{"compound": "the reaction Ru(CH3)* + O* → Ru(CH2)* + OH* on Ru(0001)", "method": "RPBE//rev-vdW-DF2", "activation barrier from the separately adsorbed reactants [eV]": 1.70}